Q: What does r²SCAN give for AuInGa2 [P21/m]?
A: The formation energy is -0.09 eV per atom.

Q: What does r²SCAN give for ZrCoIr [Imma]?
A: The formation energy is -0.59 eV per atom.

Q: What does r2SCAN+U+rVV10 give for Tl2AgVCl6 [C2/m]?
A: The formation energy is -1.19 eV per atom.

Task: estimate the r²SCAN result for PuOsGeH2 [Cmcm].
Answer: formation energy -0.46 eV per atom